{"formula": "am-InGaZnO4", "case": "In atom (bonded to 5 O and 1 H; to 6 O without the defect; 1.90 Å from the defect) at an O vacancy holding two H (charge 0; as two H on metals; the missing O was bonded to 3 In and 1 Zn; nearest metals Zn at 1.9 Å, In at 2.2 Å, In at 2.2 Å, In at 2.3 Å and Zn at 3.0 Å)", "xc": "LAK on r2SCAN geometries", "remark": "such values missed their lab check, which had only other elements; a learned potential made the glass", "quadrupole coupling C_Q of ¹¹⁵In [MHz]": -139}
{"formula": "a-In–Ga–Zn–O with cation ratio In:Ga:Zn = 5:1:3", "case": "In atom (bonded to 6 O; 3.89 Å from the defect) at an O vacancy (charge +2; the missing O was bonded to 1 Ga and 2 Zn; nearest metals Zn at 2.4 Å, Zn at 2.5 Å, Ga at 2.7 Å, In at 2.9 Å and Ga at 3.4 Å)", "xc": "HSE06 on r2SCAN geometries", "remark": "such values missed their lab check, which had only other elements; a learned potential made the glass; the sign means little, as η is near 1", "quadrupole coupling C_Q of ¹¹⁵In [MHz]": -139}